[PW91+SOC] ZrTiSi2 (space group Pmmm, no. 47), at 12 GPa: density of states N(E) averaged over approximately E_F ± 0.2 eV = 0.481 states/eV per atom, average electron speed at the Fermi level = 5.200 10⁵ m/s
[r²SCAN] Co3PdGeSi3 (space group Pm, no. 6): density of states N(E) averaged over approximately E_F ± 0.2 eV = 0.286 states/eV per atom
[LDA (VWN)] Hf2Se3Te, sheet (remark: doubtful): density of states N(E) averaged over approximately E_F ± 0.2 eV = 0.129 states/eV per atom
[PBEsol] CoPt3Ni2Si3 (space group I-4m2, no. 119): density of states N(E) averaged over approximately E_F ± 0.2 eV = 0.735 states/eV per atom, spin polarisation of the electronic states near the Fermi level = -4.59 %, maximum spin magnetic moment on a single atom = 0.191 μ_B